DFT results

According to r2SCAN + T-matrix and Boltzmann transport, palladium replacing silicon (Pd_Si) in 4H-silicon carbide (4H polytype, hexagonal (h) Si site, charge +2, no free-carrier scattering, 1e20 defects/cm³, averaged over directions) (remark: this method missed its lab check on dopants that give free carriers; the defect's scattering is probably a little low) has a lattice thermal conductivity at 200 K of 248 W/(m K), a lattice thermal conductivity at 400 K of 124 W/(m K) and a lattice thermal conductivity at 600 K of 87.1 W/(m K).